We ran PW91 on hexagonal Ti<sub>12</sub>In<sub>2</sub>GaSn (space group P-6m2) (remark: doubtful: it includes the strain energy of another functional's geometry) and found that its E<sub>mix</sub> (ref. Ti<sub>6</sub>InGa and Ti<sub>6</sub>InSn, both P-6m2) is -0.819 meV/atom.